Calculated properties

Calculations on cubic lanthanum aluminium oxide (ε_biax = +2.25% in the (001) plane, all other strains zero) with LDA (remark: without LO-TO splitting) yield a highest zone-center phonon of 692 cm-1.